DFT results

LaSbY (P4/nmm, No. 129); r2SCAN+D3(BJ)+SOC; density of states within about 0.4 eV of the Fermi level: 0.906 states/eV per atom
Ag2Cu3Pd6 (R-3m, No. 166), Pt at the Pd position (next to 6 Cu and 6 Pd), x_Pt = 16.7%; r2SCAN+D3(BJ)-ATM; density of states within about 0.4 eV of the Fermi level: 0.671 states/eV per atom
Ga9Ir2Y3 (C2/m, No. 12), neutral Ir monovacancy, 28 atoms per supercell; DFT (r2SCAN); density of states within about 0.4 eV of the Fermi level: 0.252 states/eV per atom
Au4Li2Pd (Immm, No. 71); DFT-PBEsol; density of states within about 0.4 eV of the Fermi level: 0.311 states/eV per atom; shear modulus (Hill average): 35.66 GPa; Young's modulus (Hill average): 97.18 GPa; highest zone-centre vibration of the computed cell: 341.7 cm⁻¹; energy of mixing from Au4Li3 and Au4Pd3 in the Immm structure: -18.73 meV/atom; Poisson's ratio (Hill average): 0.362
Ta3Bi2S6 (P63/mcm); DFT (r2SCAN); density of states within about 0.4 eV of the Fermi level: 0.362 states/eV per atom
Sc2CoSiGe (C2/m), Zr substituting for Sc (6-fold site), 1 in 12; DFT (r2SCAN); density of states within about 0.4 eV of the Fermi level: 0.596 states/eV per atom
Co3MoW2 (Pmm2, No. 25); DFT-PBEsol; density of states within about 0.4 eV of the Fermi level: 1.175 states/eV per atom
CuPd2Pt6 (P-6m2, No. 187), Ga at the Pt position (next to 3 Cu and 9 Pt), x_Ga = 16.7%; DFT-PBEsol; density of states within about 0.4 eV of the Fermi level: 1.089 states/eV per atom